Calculated properties

Calculations on an O atom (bonded to 1 In and 2 Zn; 3.16 Å from the defect) at an O vacancy holding one H (charge -1; as H on metal; the missing O was bonded to 2 In and 2 Zn; nearest metals Zn at 1.8 Å, Zn at 2.0 Å, In at 2.3 Å, In at 2.7 Å and Zn at 3.4 Å) in amorphous oxide of In and Zn in the atomic ratio 1:5 with r2SCAN meta-GGA (remark: not checked against measurements; a learned potential made the glass; it may ionize in a larger cell; metals trap two of the electrons, and in HSE06 such forms are almost never as stable as charge +1; without the cell's charged background, about 0.2 eV higher per unit of positive charge; with the core hole its sign may differ) yield an initial-state O 1s core-level binding energy shift relative to the O average in the defect-free film of -0.48 eV and an initial-state O 1s core-level binding energy shift relative to the same atom in the defect-free structure of -0.07 eV.
With r2SCAN meta-GGA, we obtain for an O atom (bonded to 4 Zn; 3.10 Å from the defect) at an O vacancy holding one H (charge +1; as H on metal; the missing O was bonded to 1 In and 2 Zn; nearest metals Zn at 1.9 Å, Zn at 2.0 Å, In at 2.3 Å, Zn at 2.8 Å and Zn at 3.1 Å) in amorphous InGaZnO_x (In/Ga/Zn molar ratio 5/1/6) (remark: not checked against measurements; a learned potential made the glass; includes a lasting rearrangement of the glass; without the cell's charged background, about 0.2 eV higher per unit of positive charge; with the core hole its sign may differ) an initial-state O 1s core-level binding energy shift relative to the O average in the defect-free film of 0.23 eV and an initial-state O 1s core-level binding energy shift relative to the same atom in the defect-free structure of 0.16 eV.
With r2SCAN meta-GGA, we obtain for an O atom (neighbours In at 2.13 Å (which has 4 O), In at 2.16 Å (6 O), In at 2.19 Å (5 O); 2.75 Å from the defect) at interstitial H (charge -1; as H on metal; nearest metals In at 1.8 Å, In at 2.0 Å, In at 3.1 Å, In at 3.2 Å and In at 3.2 Å) in amorphous In2O3 (remark: not checked against measurements; a learned potential made the glass; usually not the lowest form at this charge; without the cell's charged background, about 0.2 eV higher per unit of positive charge; with the core hole its sign may differ) an initial-state O 1s core-level binding energy shift relative to the O average in the defect-free film of -0.49 eV and an initial-state O 1s core-level binding energy shift relative to the same atom in the defect-free structure of -0.60 eV.
Calculations on an O atom (bonded to 1 In and 2 Ga; to 2 In and 2 Ga without the defect; 3.31 Å from the defect) at an O vacancy holding two H (charge +2; as one H on metal and a hydroxyl; the missing O was bonded to 2 In, 1 Ga and 1 Zn; nearest metals Zn at 1.8 Å, Ga at 1.9 Å, In at 2.8 Å, In at 2.8 Å and In at 3.2 Å) in amorphous InGaZnO_x (In/Ga/Zn molar ratio 3/2/1) with r2SCAN meta-GGA (remark: not checked against measurements; a learned potential made the glass; without the cell's charged background, about 0.2 eV higher per unit of positive charge; with the core hole its sign may differ) yield an initial-state O 1s core-level binding energy shift relative to the O average in the defect-free film of 0.76 eV and an initial-state O 1s core-level binding energy shift relative to the same atom in the defect-free structure of 0.16 eV.
Calculations on an O atom (bonded to 3 In and 1 Ga; 3.94 Å from the defect) at an O vacancy with one H 2.6 Å away (charge -1; as H on metal; the missing O was bonded to 2 In and 1 Ga; the metals nearest to the vacant site are In at 1.4 Å, In at 1.9 Å, Ga at 2.2 Å, In at 3.4 Å and In at 3.4 Å) in amorphous oxide of In and Ga in the atomic ratio 2:1 with r2SCAN meta-GGA (remark: not checked against measurements; a learned potential made the glass; metals trap two of the electrons, and in HSE06 such forms are almost never as stable as charge +1; without the cell's charged background, about 0.2 eV higher per unit of positive charge; with the core hole its sign may differ) yield an initial-state O 1s core-level binding energy shift relative to the O average in the defect-free film of 0.41 eV and an initial-state O 1s core-level binding energy shift relative to the same atom in the defect-free structure of -0.04 eV.
With r2SCAN meta-GGA, we obtain for an O atom (bonded to 2 In and 1 Ga; 3.01 Å from the defect) at an O vacancy holding one H (charge -1; as H on metal; the missing O was bonded to 1 In and 2 Ga; nearest metals Ga at 1.6 Å, In at 1.7 Å, Ga at 2.1 Å, Ga at 3.2 Å and Ga at 3.8 Å) in amorphous oxide of In and Ga in the atomic ratio 1:2 (remark: not checked against measurements; a learned potential made the glass; metals trap two of the electrons, and in HSE06 such forms are almost never as stable as charge +1; without the cell's charged background, about 0.2 eV higher per unit of positive charge; with the core hole its sign may differ) an initial-state O 1s core-level binding energy shift relative to the O average in the defect-free film of -0.07 eV and an initial-state O 1s core-level binding energy shift relative to the same atom in the defect-free structure of -0.38 eV.
With r2SCAN meta-GGA, we obtain for an O atom (bonded to 2 In and 2 Zn; 3.19 Å from the defect) at interstitial H (charge +1; as a hydroxyl; nearest metals Zn at 2.5 Å, In at 2.5 Å, Ga at 2.7 Å, In at 2.7 Å and In at 2.9 Å) in amorphous InGaZnO_x (In/Ga/Zn molar ratio 2/1/1) (remark: not checked against measurements; a learned potential made the glass; includes a lasting rearrangement of the glass; without the cell's charged background, about 0.2 eV higher per unit of positive charge; with the core hole its sign may differ) an initial-state O 1s core-level binding energy shift relative to the O average in the defect-free film of -0.34 eV and an initial-state O 1s core-level binding energy shift relative to the same atom in the defect-free structure of 0.12 eV.
Calculations on an O atom (of a hydroxyl; neighbours Ga at 1.87 Å (which has 4 O), Ga at 2.26 Å (5 O), In at 2.32 Å (6 O); H at 0.993 Å; 0.99 Å from the defect) at interstitial H (charge +1; as a hydroxyl; nearest metals Zn at 2.3 Å, Zn at 2.4 Å, Ga at 2.4 Å, Ga at 2.5 Å and In at 3.0 Å) in amorphous InGaZnO_x (In/Ga/Zn molar ratio 2/3/1) with r2SCAN meta-GGA (remark: not checked against measurements; a learned potential made the glass; without the cell's charged background, about 0.2 eV higher per unit of positive charge; with the core hole its sign may differ) yield an initial-state O 1s core-level binding energy shift relative to the O average in the defect-free film of 0.77 eV and an initial-state O 1s core-level binding energy shift relative to the same atom in the defect-free structure of 1.33 eV.